* ferroelectric LiTaO3 (R3c), interstitial Pt: DD-RSH-CAM (remark: the guest may have taken a host atom's site) nearest-neighbor Pt-O distance (charge state +6) 1.94 Å, nearest-neighbor Pt-O distance (charge state +5) 1.95 Å, nearest-neighbor Pt-O distance (charge state +4) 1.98 Å, nearest-neighbor Pt-O distance (charge state +2) 2.05 Å